Compound  Symmetry  Theory  Result
AlBi2Ga  R3m  HSE06+D3  volume per atom 30 Å³/atom
MgZn4Se5  P3m1  r2SCAN meta-GGA  maximum directional lattice thermal conductivity at 300 K from the Boltzmann transport equation with r2SCAN 13.62 W/m·K
orthorhombic Y2TiO5  Pnma  r2SCAN meta-GGA  optical dielectric constant calculated with r2SCAN 4.14
Cu2NiO4  C2/c  r2SCAN+U  MFP above which phonons contribute half of κL at 300 K from the Boltzmann transport equation with r²SCAN+U 45.1 nm; r2SCAN+U BTE 4ph share of heat-carrying phonon scattering at T = 300 K 10.0 %